Computed values

[r2SCAN+rVV10] Ba6Sb2AsN in P21/c: shear elastic modulus = 13.4 GPa, Young's modulus (Y) = 35.5 GPa, lateral contraction ratio ν = 0.32, ρ = 5.02 g/cc, bulk modulus B = 32.9 GPa, elastic anisotropy (universal index) = 0.68
[r²SCAN] HfRhGe (hafnium rhodium germanide) in Pnma: shear elastic modulus = 87.4 GPa, Young's modulus (Y) = 227 GPa, lateral contraction ratio ν = 0.30, ρ = 12 g/cc, bulk modulus B = 187 GPa, elastic anisotropy (universal index) = 0.17
[r²SCAN] ZrSrSi3O9 in P-6c2: shear elastic modulus = 51.5 GPa, Young's modulus (Y) = 134 GPa, lateral contraction ratio ν = 0.30, ρ = 3.52 g/cc, bulk modulus B = 110 GPa, elastic anisotropy (universal index) = 0.03
[r²SCAN] EuF2 in Fm-3m: shear elastic modulus = 32.9 GPa, Young's modulus (Y) = 86.4 GPa, lateral contraction ratio ν = 0.31, ρ = 6.44 g/cc, bulk modulus B = 77.1 GPa, elastic anisotropy (universal index) = 0.01; vs experimental value: shear modulus = 30.79 GPa (fluorite, single crystal, 300 K, Hill average of single-crystal constants, ultrasonic pulse), Poisson's ratio = 0.294 (fluorite, single crystal, 300 K, Hill average of single-crystal constants, ultrasonic pulse), density = 6.495 g/cm³ (cubic), bulk modulus = 64.4 GPa (fluorite, single crystal, 300 K, adiabatic, from single-crystal constants, ultrasonic pulse)
[r²SCAN] ZrTi2Te (zirconium titanium telluride) in Cmcm: shear elastic modulus = 56.2 GPa, Young's modulus (Y) = 146 GPa, lateral contraction ratio ν = 0.30, ρ = 6.56 g/cc, bulk modulus B = 120 GPa, elastic anisotropy (universal index) = 0.31
[r²SCAN] δ-aluminum hydroxide: shear elastic modulus = 93.6 GPa, Young's modulus (Y) = 214 GPa, lateral contraction ratio ν = 0.14, ρ = 2.77 g/cc, bulk modulus B = 99.4 GPa, elastic anisotropy (universal index) = 0.15; vs experimental value: Al(OH)3 (hydrargillite, P21/c): density = 2.4 g/cm³; Al(OH)3 (phase not stated): bulk modulus = 49 GPa
[r2SCAN+rVV10] BaPtAgSb2 (barium platinum silver antimonide) in P4/nmm: shear elastic modulus = 33.7 GPa, Young's modulus (Y) = 88.3 GPa, lateral contraction ratio ν = 0.31, ρ = 9.00 g/cc, bulk modulus B = 78.0 GPa, elastic anisotropy (universal index) = 0.06
[r²SCAN] TaV4Sb4 (tantalum vanadium antimonide) in I4/m: shear elastic modulus = 46.9 GPa, Young's modulus (Y) = 109 GPa, lateral contraction ratio ν = 0.16, ρ = 8.06 g/cc, bulk modulus B = 53.7 GPa, elastic anisotropy (universal index) = 1.3
[r²SCAN] Sc-Pd-Sn compound Sc2Pd4Sn3 in P-3m1: shear elastic modulus = 18.2 GPa, Young's modulus (Y) = 51.8 GPa, lateral contraction ratio ν = 0.43, ρ = 8.73 g/cc, bulk modulus B = 117 GPa, elastic anisotropy (universal index) = 26
[r2SCAN+rVV10] La6Ir2TeSe3 in C2/m: shear elastic modulus = 31.6 GPa, Young's modulus (Y) = 81.9 GPa, lateral contraction ratio ν = 0.30, ρ = 7.55 g/cc, bulk modulus B = 66.7 GPa, elastic anisotropy (universal index) = 0.47
[r²SCAN] Ca-Cu-Zn compound Ca2CuZn6 in P-3m1: shear elastic modulus = 16.8 GPa, Young's modulus (Y) = 46.2 GPa, lateral contraction ratio ν = 0.38, ρ = 5.53 g/cc, bulk modulus B = 62.9 GPa, elastic anisotropy (universal index) = 11
[r2SCAN+U] pyroxene NaGe2VO6: shear elastic modulus = 53.4 GPa, Young's modulus (Y) = 136 GPa, lateral contraction ratio ν = 0.27, ρ = 4.52 g/cc, bulk modulus B = 91.0 GPa, elastic anisotropy (universal index) = 1.2